beta-Si3N4 in P63/m, C on N's site, on the N site with 3 Si neighbours at a mean 1.74 Å, net spin 1 μB at charge 0 and 0 μB at charge -1, in a metastable form at charge 0 by DFT-r2SCAN (remark: this method missed its lab check) -> (0/-) defect level above the top of the valence band 1.43 eV, (0/-) defect level below the bottom of the conduction band 3.56 eV
gallium phosphide, Na interstitial by HSE06 + a hydrogenic model with r2SCAN's band mass (remark: a lower state may be missing; this method missed its lab check) -> (+/0) defect level above the top of the valence band 2.23 eV, (+/0) defect level below the bottom of the conduction band 0.03 eV
polar orthorhombic (Pca21) ZrO2 with Si on 6.25% of the cation sites, with the dopants filling adjacent cation planes in turn, normal to the polar phase's c axis, stress-free, Zr30Si2O64 cell, uniform polarization reversal through the tetragonal structure by DFT-r2SCAN (remark: the same calculation in r2SCAN+rVV10 missed its lab check; real films switch at far lower fields) -> ideal coercive field from the steepest point of the switching energy profile, forward 19.5 MV/cm, intrinsic switching field from the maximum slope of the energy path, backward 18.4 MV/cm
an O vacancy in amorphous In-Ga-Zn oxide (In:Ga:Zn = 1:3:2), 168-atom sample no. 4, Fermi level at the conduction band minimum, against ½O2 by HSE06 (relaxed in HSE06) (remark: a learned potential made the glass; not checked against measurements; corrected for the glass's own relaxation) -> E_form,min + E_mig (long-range), charge +2 4.17 eV
reaction SiClBr⁺(g) → SiCl(g) + Br⁺(g) by ωB97M-V//ωB97X-D3(BJ) (remark: not checked against measurements) -> energy of dissociation at 0 K 6.02 eV
bare W(110) versus amorphous Si3N4 with 4.3 NH2 and 4.3 NH per nm², initial uptake of TaCl5 after the inhibitor (dimethylamino)trimethylsilane (100 Pa; a full layer wherever it stays), precursor at 10 Pa by transition-state theory on r2SCAN+rVV10 (no better than guessing on published processes) (remark: this method missed its lab check on sticking probabilities; first steps on ideal surfaces, not a film's selectivity; one patch of a glass that a learned potential made; the slab has a lower form; this approach missed its lab check on selectivity; uptake on W(110) is rough) -> log10 of the uptake rate ratio of W(110) to Si3N4 at 250 °C -0.1, log10 of the uptake rate ratio of W(110) to Si3N4 at 400 °C -0.6, log10 of the uptake rate ratio of W(110) to Si3N4 at 550 °C -1.1
Pca2₁ HfO2 with Lu on 3.12% and Ta on 3.12% of the cation sites, 0 GPa, Hf30LuTaO64 quasirandom supercell, single configuration, single domain, 1-axis on the long axis, 3-axis on the polarization vector as defined from cubic fluorite by DFT-HSE06 (remark: not checked against measurements) -> e33 -1.30 C/m², e31 -1.96 C/m², e32 -1.42 C/m², e15 -0.32 C/m², e24 0.55 C/m²
Si(110) surface with all other surface sites capped by H, reaction AsH2C(CH3)3(g) → AsHC(CH3)3* + H* (dissociative adsorption) at two top atoms that surface each other across a trough (bare Si and bare Si), A = 1.25 nm² per surface cell by RPBE//r2SCAN+rVV10 (remark: not checked against measurements; that state lies past the path's highest saddle) -> adsorption energy prior to reaction, negative for binding -0.31 eV